Computed values

| formula | symmetry | method | remark | onset of direct absorption at 1 per μm [eV] | calculated onset above band gap [eV] | onset of direct absorption at 10 per μm [eV] | direct absorption at 589 nm [per μm] | efficiency of an ideal solar cell 0.5 μm thick by direct absorption [%] |
|---|---|---|---|---|---|---|---|---|
| tetragonal PaYGe2O8 | I-4m2, tetragonal | r²SCAN shifted to the HSE06 gap | - | 5.01 | 0.00 | 5.10 | 0.00 | 0.0 |
| orthorhombic ScZnCsF6 | Imma, orthorhombic | r²SCAN shifted to the HSE06 gap | - | 7.48 | 0.26 | 8.43 | 0.00 | 0.0 |
| Rb3TbY2S6 | C2/m | r²SCAN+rVV10 shifted to the HSE06 gap | 4f levels left out | 3.90 | 0.67 | 3.96 | 0.00 | 0.1 |
| NpBrCl2 | Cc | r²SCAN+rVV10 shifted to the HSE06 gap | - | 3.38 | 0.25 | 4.28 | 0.00 | 1.8 |
| rhombohedral W2Ta2O11 | R-3m, rhombohedral | r²SCAN+rVV10 shifted to the HSE06 gap | - | 4.47 | 0.13 | 4.95 | 0.00 | 0.0 |
| Cs3La2DyS6 | C2/m | r²SCAN+rVV10 shifted to the HSE06 gap | 4f levels left out | 3.50 | 0.29 | 3.70 | 0.00 | 1.2 |
| monoclinic AgB2F8 | C2/m, monoclinic | r²SCAN+rVV10 shifted to the HSE06 gap | - | 3.58 | 0.60 | 3.74 | 0.00 | 1.8 |
| 10H-ZnS | P63mc, hexagonal | r²SCAN shifted to the HSE06 gap | - | 3.41 | 0.03 | 4.60 | 0.00 | 1.6 |